Calculated properties

Within SCAN, ScAlO3 [Cm] is found to have a calculated smallest direct gap of 4.860 eV.
Y2GeSiO7 [C2/m] (-3% uniaxial strain along [100]) was studied in HSE06@PBE, where its calculated smallest direct gap equals 6.264 eV.
ordered MoS1.5Se0.5 [P-3m1] (+1% equibiaxial strain in (0001)) was studied in GFN1-xTB (tight binding) (remark: doubtful: it relaxed to a cell whose proportions differ from the given one's by over 8%), where its calculated smallest direct gap equals 0.999 eV.
Within PBEsol, LaY2LuO6 [Pm] (strained +4.5% in shear between [001] and [010]) is found to have a calculated smallest direct gap of 4.023 eV.